Task: estimate the r2SCAN result for MnCoGa2 in P4/mmm.
Answer: shortest Co–Ga bond length 2.62 Å and shortest Mn–Ga bond length 2.62 Å

Task: estimate the r2SCAN+rVV10 result for Cs10O3Br4 in I4/mmm, #139.
Answer: shortest Cs–O bond length 2.67 Å and shortest Cs–Br bond length 3.73 Å

Q: What does r2SCAN give for Ba2CaMg intermetallic in P4mm, #99?
A: The shortest Ca–Mg bond length is 3.44 Å, the shortest Ba–Mg bond length is 3.80 Å and the distance between nearest barium atoms is 4.29 Å.

Task: estimate the r2SCAN result for YFe2Al2B in P4/mmm.
Answer: shortest Fe–B bond length 2.00 Å, shortest Fe–Al bond length 2.46 Å and shortest Y–B bond length 2.75 Å

Q: What does r2SCAN give for CrRuIrAl intermetallic in F-43m, #216?
A: The shortest Cr–Ir bond length is 2.59 Å, the shortest Cr–Ru bond length is 2.59 Å and the shortest Ru–Al bond length is 2.59 Å.

Q: What does r2SCAN give for the nickel indium nitride Ni6In2N in Fm-3m, #225?
A: The shortest Ni–N bond length is 1.89 Å and the shortest Ni–In bond length is 2.66 Å.

Task: estimate the r2SCAN result for Ti4TaMo in C2/m.
Answer: shortest Ti–Mo bond length 2.56 Å and shortest Ta–Mo bond length 2.80 Å

Q: What does r2SCAN+U give for the lithium vanadium oxide Li5VO4 in P-1, #2?
A: The shortest Li–O bond length is 1.84 Å and the shortest V–O bond length is 2.01 Å.